Calculated properties

When Zn2TiO4 (P4322) (start: r²SCAN) is calculated with G₀W₀@r2SCAN, the lowest direct r2SCAN+G0W0 bandgap is 4.62 eV and the minimum direct gap minus fundamental gap from G0W0 on top of r2SCAN is 0.00 eV. In the lab, Zn2TiO4 (cubic inverse spinel, Fd-3m) shows an optical gap of 3.44 eV (direct Tauc plot, phase assigned within multiphase powder, diffuse reflectance Tauc plot).
We ran DFT-r2SCAN on the (111) surface of Mg2MnNb2O8 (C2/c) and found that its specific surface energy is 1.22 J m-2.
When Ba7 Cu1 O48 Ru16 (Cm, No. 8) is calculated with r2SCAN+U (remark: the magnetic order is undecided), the magnetic moment per atom is 0.01 Bohr magnetons per atom.
When Rb2Ta15O32 (R-3) is calculated with r2SCAN, with faces that a learned potential relaxed and DFT didn't, the nanoparticle formation energy ΔEf at a size of 5 nm, using slab models relaxed only with a machine-learned interatomic potential is -2.779 eV/atom.